{"formula": "LaPbO2Cl", "sg": "P21/m", "xc": "r2SCAN", "ΔEf [eV atom⁻¹]": -2.59}
{"formula": "Zr2CuSb3", "sg": "P-4m2", "xc": "PBEsol", "ΔEf [eV atom⁻¹]": -0.52}
{"formula": "Li2CaGeSe2S2", "sg": "Fmm2, #42", "xc": "AM05", "ΔEf [eV atom⁻¹]": -1.11}
{"formula": "Zr2ZnIn", "sg": "I4/mmm", "xc": "r2SCAN+SOC", "ΔEf [eV atom⁻¹]": -0.35}
{"formula": "Ru3AgCu2", "sg": "P4/mmm", "xc": "r2SCAN+SOC", "ΔEf [eV atom⁻¹]": 0.49}
{"formula": "RbKO6", "sg": "C2/m, #12", "xc": "PBEsol", "ΔEf [eV atom⁻¹]": -0.68}
{"formula": "Pd5Zn", "sg": "P-62m", "xc": "HSE06", "remark": "doubtful: it includes the strain energy of another functional's geometry", "ΔEf [eV atom⁻¹]": -0.30}
{"formula": "CaMg3H4N4", "sg": "P2", "xc": "r2SCAN", "ΔEf [eV atom⁻¹]": -0.71}
{"formula": "LaLiZn2Al", "sg": "Imm2, #44", "xc": "PET-OMat-S (machine-learned potential)", "ΔEf [eV atom⁻¹]": -0.25}
{"formula": "K2OsO2Cl4", "sg": "I4/mmm", "xc": "r2SCAN", "ΔEf [eV atom⁻¹]": -1.48}
{"formula": "Mg3HgSe4", "sg": "R-3m, #166", "xc": "MACE-MPA-0 (machine-learned potential)", "ΔEf [eV atom⁻¹]": -0.91}
{"formula": "TiTeHI", "sg": "R3m, #160", "xc": "rVV10", "ΔEf [eV atom⁻¹]": -0.65}
{"formula": "TiPt2In", "sg": "Fm-3m", "xc": "HSE06", "remark": "doubtful: it includes the strain energy of another functional's geometry", "ΔEf [eV atom⁻¹]": -0.82}
{"formula": "LiSrCuF6", "sg": "P312, #149", "xc": "TM", "remark": "doubtful: it includes the strain energy of another functional's geometry", "ΔEf [eV atom⁻¹]": -2.69}
{"formula": "Hg2Cd3S2Te3", "sg": "R3m, #160", "xc": "r2SCAN", "ΔEf [eV atom⁻¹]": -0.43}
{"formula": "La3O4Cl", "sg": "P4/mmm, #123", "xc": "r2SCAN", "ΔEf [eV atom⁻¹]": -3.56}
{"formula": "SiO2", "sg": "I-42d, #122", "xc": "r2SCAN", "ΔEf [eV atom⁻¹]": -3.02, "lab value": "SiO2 (alpha quartz, P3121): formation enthalpy = -910.7 kJ/mol, or -3.146 eV/atom (single crystal, 298.15 K)"}
{"formula": "In2PbICl5", "sg": "P1", "xc": "PBEsol", "ΔEf [eV atom⁻¹]": -1.01}
{"formula": "KSrNb2O6", "sg": "P4/mmm, #123", "xc": "r2SCAN", "ΔEf [eV atom⁻¹]": -2.98}
{"formula": "full-Heusler VFe2Al", "xc": "r2SCAN", "ΔEf [eV atom⁻¹]": -0.28}
{"formula": "ScAuZnAl", "sg": "F-43m, #216", "xc": "PET-OMAD-S (machine-learned potential)", "ΔEf [eV atom⁻¹]": -0.56}
{"formula": "InAl5N6", "sg": "P31m, #157", "xc": "optB88-vdW", "remark": "doubtful: it includes the strain energy of another functional's geometry", "ΔEf [eV atom⁻¹]": -1.44}
{"formula": "Ti2Au3", "sg": "P4/nmm, #129", "xc": "HSE06", "ΔEf [eV atom⁻¹]": -0.45}
{"formula": "HfPt2Ni", "sg": "I4/mmm", "xc": "rev-vdW-DF2", "ΔEf [eV atom⁻¹]": -0.90}